Q: What does HSE06 hybrid DFT give for the (010) surface of MgPd6Zn5 (Cmmm) (6.1 Å film) (remark: doubtful: it includes the strain energy of another functional's geometry)?
A: The surface energy γ is 1.34 J m⁻².

Task: estimate the r2SCAN meta-GGA result for a neutral palladium-site vacancy (VPd) in rhombohedral Ba2Pd6SnP (R-3m) (30-atom supercell) (remark: doubtful: the average over energy may be far from the value at the Fermi level itself, and can even change the other way).
Answer: electronic DOS in a window of about ±0.4 eV centered on the Fermi energy 0.378 states/eV per atom

Q: What does GGA-PBEsol give for a neutral germanium-site vacancy (VGe) (site 3 of 4) in monoclinic CoNi3Ge4 (Pm) (vs. pure elements, 32 atoms/cell)?
A: The formation enthalpy is 2.86 eV.

Task: estimate the HSE06 hybrid DFT result for Sr substituting for Cs in CsMg2Zn2As3 (P-4m2) (1 in 4).
Answer: calculated largest Eg near the Fermi energy 1.368 eV and calculated E_LUMO − E_HOMO 0.000 eV